compound; system; functional; result
the third transition state in the aqueous cleavage of the Ge-Ge bond of Ge(GeH3)(OH)2-GeH3 (a cluster model of germanium) by HF; "6 further explicit waters, etchant at 1 mol/L, associative path; at this point: H transfer"; B3LYP-D4/C-PCM; "Ge–Ge_LG distance (LG: leaving group) 6.166 Å; magnitude of the imaginary vibrational frequency 750 cm^-1"
transition state in the aqueous oxidation of the Ge-Ge bond of GeH2(GeH3)-GeH3 (a cluster model of germanium) by H2O2; "6 further explicit waters, etchant at 1 mol/L, one-step oxidation; at this point: 2 Ge-O bonds form, Ge-Ge breaks and O-O breaks"; B3LYP-D4/C-PCM; "Ge–Ge_LG distance (LG: leaving group) 2.541 Å; magnitude of the imaginary vibrational frequency 546 cm^-1; length of the partially formed Ge-O bond 2.191 Å; forming bond–leaving group bond angle 67 °"
first transition state in the aqueous cleavage of the Ge-Ge bond of Ge(OGeH3)3-GeH3 (a cluster model of germanium under its native oxide) by F⁻; "3 further explicit waters, etchant at 1 mol/L, associative path; at this point: Ge-F forms"; B3LYP-D4/C-PCM; "Ge–Ge_LG distance (LG: leaving group) 2.421 Å; magnitude of the imaginary vibrational frequency 46 cm^-1; length of the partially formed Ge-F bond 2.460 Å; forming bond–leaving group bond angle 74 °"
second transition state in the aqueous cleavage of the Ge-Ge bond of GeH(GeH3)2-GeH3 (a cluster model of germanium) by water (helped by NH3); "3 further explicit waters, etchant at 1 mol/L, direct path with no adduct; at this point: H transfer"; B3LYP-D4/C-PCM; "Ge–Ge_LG distance (LG: leaving group) 4.152 Å; magnitude of the imaginary vibrational frequency 1365 cm^-1"
third transition state in the aqueous cleavage of the Ge-Ge bond of Ge(GeH3)(OH)2-GeH3 (a cluster model of germanium) by F⁻; "1 further explicit water, etchant at 1 mol/L, associative path; at this point: H transfer"; B3LYP-D4/C-PCM; "Ge–Ge_LG distance (LG: leaving group) 4.157 Å; magnitude of the imaginary vibrational frequency 1377 cm^-1"
first transition state in the aqueous cleavage of the Ge-Ge bond of Ge(OH)F2-GeH3 (a cluster model of germanium) by F⁻; "3 further explicit waters, etchant at 1 mol/L, associative path; at this point: Ge-F forms and Ge-O forms"; B3LYP-D4/C-PCM; "Ge–Ge_LG distance (LG: leaving group) 2.437 Å; magnitude of the imaginary vibrational frequency 162 cm^-1"